Computed values

ScSbSeTe2 (R3m), sheet, 1 layer; PET-MAD-S 1.6+D3(BJ) (machine-learned potential); cleavage energy Ecl 0.43 J m⁻²
monoclinic BiSbTe₃ (P2/m), atomically thin sheet, 2 monolayers; SevenNet-0+D3(BJ) (machine-learned potential); cleavage energy Ecl 0.43 J m⁻²
rhombohedral GeBiSbTe₄ (R3m), atomically thin sheet, number of layers: 1; rev-vdW-DF2; cleavage energy Ecl 0.35 J m⁻²
4H-tin(IV) sulfide, atomically thin sheet, 2 monolayers; PBEsol+D3(BJ); cleavage energy Ecl 0.57 J m⁻²
rhombohedral Sn₂BiNbO₆ (R3), atomically thin sheet, number of layers: 1; r²SCAN+rVV10; cleavage energy Ecl 0.25 J m⁻²
hexagonal MoSeTe (P6₃mc), atomically thin sheet, 4 monolayers; PBE+D3(BJ); cleavage energy Ecl 0.70 J m⁻²
ε-indium(II) selenide, atomically thin sheet, 2 monolayers; PBE+D3(BJ); cleavage energy Ecl 0.31 J m⁻²
2H-gallium monosulfide, atomically thin sheet, 2 monolayers; DFT (LDA); cleavage energy Ecl 0.17 J m⁻²